First-principles data

- MgC2 (P6/mmm), on the lattice of MgB2: HSE06 theoretical band gap 0.00 eV
- ordered Sr0.75Ca0.25Te (Cmmm): HSE06 theoretical band gap 2.43 eV
- V2Al (Cmcm), +1% equibiaxial strain in (010): HISS theoretical band gap 0.00 eV
- CdZn4S3Te2 (R3m), +0.75% equibiaxial strain in (11-20): HISS theoretical band gap 1.58 eV